DFT results

When YCdSi (P-62m, No. 189) is calculated with DFT-PBEsol, the resistivity ρ at 300 K is 85.0 μΩ-cm.
We ran DFT-PBEsol on Nb5WC3 (P3m1) and found that its resistivity ρ at 300 K is 24.0 μΩ-cm.
When Hf2Ta3NbN6 (P-6m2, No. 187) is calculated with DFT-r2SCAN, the resistivity ρ at 300 K is 46.6 μΩ-cm.
When MoRh6Sn (P4/mmm) (on the lattice of MoRh6Ga) is calculated with DFT-r2SCAN, the resistivity ρ at 300 K is 13.5 μΩ-cm.
When TaNb3 (P2/m, No. 10) (on the lattice of TaMo3) is calculated with DFT-r2SCAN, the resistivity ρ at 300 K is 15.3 μΩ-cm.
When Mg2Sc2Ag3Zn (P-4m2, No. 115) is calculated with DFT-PBEsol, the resistivity ρ at 300 K is 18.6 μΩ-cm.
When YNi2Cu4 (I4/mmm) is calculated with DFT-r2SCAN, the resistivity ρ at 300 K is 13.1 μΩ-cm.
When TaCuGe2 (P4/nmm, No. 129) is calculated with DFT-PBEsol (remark: doubtful), the resistivity ρ at 300 K is 62.0 μΩ-cm.